BeCN$_2$ (I$\bar{4}$2d), at 6 GPa
functional: PBEsol
remark: without LO-TO splitting
highest optical phonon frequency at Γ: 2198 cm^-1

WAlS$_4$ (Cmmm)
functional: MACE-MPA-0 (machine-learned potential)
remark: without LO-TO splitting
highest optical phonon frequency at Γ: 403 cm^-1